Computed values

We ran r²SCAN on Al on N's site in a stack of amorphous HfO2 between TiN(001) electrodes with 5.2 more O per nm² (0.7 Å from the electrode's outer plane at interface 1, at a site bonded to 1 Hf + 5 Ti, 8.6×10¹³ per cm²) (remark: one site in one model; the defect moves or rebonds away from this site; includes another atom's leaving its site; includes a wider rearrangement of the stack; not checked against measurements) and found that its formation energy at the electrode's Fermi level (against fcc Al and N2 molecules) is 0.43 eV.

When a Ta vacancy in a stack of amorphous HfO2 between TaN(001) electrodes with 4.8 more O per nm² (topmost electrode plane facing the oxide at interface 1, 5 N + 1 O ligands, Ns = 8.0×10¹³ cm⁻²) is calculated with PBEsol (remark: one site in one model; includes a wider rearrangement of the stack; not checked against measurements), the formation energy at the electrode's Fermi level (against bcc Ta) is 0.69 eV.

We ran HSE06 on Al replacing Ti in the TiN(001)/m-ZrO2(010)/TiN(001) stack with 5.5 additional O per square nanometre (1.0 Å from the outermost atomic plane of the electrode at interface 1, coordinated by 5 N and 1 O, 9.2×10¹³ cm⁻²) (remark: one site in one model; the defect moves or rebonds away from this site; a hybrid's energy for a metal is a doubtful reference; not checked against measurements) and found that its formation energy at the electrode's Fermi level, against fcc Al and hcp Ti is 1.43 eV.

We ran HSE06 on Cl on the O site of o-Hf0.5Zr0.5O2 sandwiched between TiN(111) electrodes having 5.6 more O per nm² (1.6 Å from the outermost atomic plane of the electrode at interface 2, coordinated by 3 Ti and 1 Zr, 6.3×10¹³ cm⁻²) (remark: one site in one model; run without spin; not checked against measurements) and found that its formation energy at the metal gate Fermi level, chemical potentials from Cl2 and O2 molecules is 4.10 eV.